Within r2SCAN+U, CaTi2O4-type Fe3O4 is found to have a ρ of 5.56 g/cm^3 and a decomposition energy ΔE_d (compound minus competing phases) of 91 meV atom⁻¹. When Fe3O4 (magnetite, inverse spinel, Fd-3m) is measured, the density is 5.18 g/cm³. Ti4In3B2 (space group Pm) was studied in DFT (r2SCAN), where its ρ equals 6.50 g/cm^3, its decomposition energy ΔE_d (compound minus competing phases) equals 19 meV atom⁻¹, its atomization energy per atom equals 4.80 eV per atom and its DOS at E_F equals 0.37 per eV per atom. Within r2SCAN+rVV10, MgTa2O6 (space group Pbcn) is found to have a ρ of 7.99 g/cm^3 and an atomization energy per atom of 7.13 eV per atom. Within r2SCAN+D4, WO2I2 (space group C2/c) is found to have a ρ of 6.28 g/cm^3, a decomposition energy ΔE_d (compound minus competing phases) of -29 meV atom⁻¹ and a DOS at E_F of 0.05 per eV per atom. When WO2I2 (monoclinic) is measured, the density is 6.39 g/cm³ (298 K). ZrNbWN5 (space group Pmmn) was studied in DFT (r2SCAN), where its ρ equals 6.95 g/cm^3 and its atomization energy per atom equals 6.57 eV per atom. Al3NTe3 (space group C2221) was studied in r2SCAN+rVV10, where its ρ equals 4.31 g/cm^3, its decomposition energy ΔE_d (compound minus competing phases) equals 162 meV atom⁻¹, its atomization energy per atom equals 4.06 eV per atom and its DOS at E_F equals 0.08 per eV per atom. Within r2SCAN+rVV10, TiWO5 (space group I4/m) is found to have a ρ of 5.73 g/cm^3, a decomposition energy ΔE_d (compound minus competing phases) of 56 meV atom⁻¹ and an atomization energy per atom of 6.66 eV per atom. Within DFT (r2SCAN), MnCoGe2 (space group P21/m) is found to have a ρ of 7.40 g/cm^3, a decomposition energy ΔE_d (compound minus competing phases) of 100 meV atom⁻¹, an atomization energy per atom of 4.01 eV per atom and a DOS at E_F of 0.48 per eV per atom. V2MoO7 (space group P-1) was studied in r2SCAN+U+rVV10, where its ρ equals 4.88 g/cm^3 and its decomposition energy ΔE_d (compound minus competing phases) equals 21 meV atom⁻¹. TaMo2C2 (space group C2/m) was studied in DFT (r2SCAN), where its ρ equals 10.93 g/cm^3, its decomposition energy ΔE_d (compound minus competing phases) equals 99 meV atom⁻¹, its atomization energy per atom equals 7.14 eV per atom and its DOS at E_F equals 0.46 per eV per atom. Within DFT (PBEsol), HfMo4C5 (space group R-3m) is found to have a ρ of 9.89 g/cm^3, a decomposition energy ΔE_d (compound minus competing phases) of 36 meV atom⁻¹ and a DOS at E_F of 0.23 per eV per atom. Within DFT (r2SCAN), MnCoIrSi (space group F-43m) is found to have a ρ of 11.23 g/cm^3, a decomposition energy ΔE_d (compound minus competing phases) of -11 meV atom⁻¹, an atomization energy per atom of 5.50 eV per atom and a DOS at E_F of 0.22 per eV per atom.